compound; space group; system; method; result
cubic Al1 As3 Hf1 O12 Tl2; P2₁3; -; r2SCAN meta-GGA; "calculated density 6.37 g/cm^3; formation energy with respect to competing phases -8 meV atom⁻¹; atomization energy per atom 4.94 eV/atom"
rhombohedral Fe2 Mn1 O6 Ti1; R3; -; r2SCAN+U; magnetic moment 0.50 μB per atom
rhombohedral Mo7 O30 Sm7; R3̄; -; r2SCAN+U; cell volume per atom 12.4 Å³ per atom
monoclinic Cu₂GeS₃; Cc; -; AMSET without the carriers' screening of phonons (r2SCAN's bands fitted to HSE06's, with spin-orbit coupling); AMSET-calculated mobility at 600 K for an electron concentration of 10¹⁹ cm⁻³ 128 cm²/(V s)
hexagonal Fe9 Ga2 Ge3 Te8; P6̄m2; -; r2SCAN+DMFT at 600 K with no U on the anions and a fixed double counting, paramagnetic, from the conductivity under 0.5 eV; effective plasma frequency ωp from the DMFT optical spectral weight below 0.5 eV 2.49 eV
cubic Ag1 Bi1 Se2; Fd3̄m; (110)-oriented surface; r2SCAN+rVV10; γ_surf 0.62 J/m2
orthorhombic H1 Re3; Immm; (110)-oriented surface; r2SCAN+rVV10; WF 4.86 eV
cubic O5 Si2 Tl2; Fm3̄; -; r2SCAN meta-GGA; cell volume per atom 20.6 Å³ per atom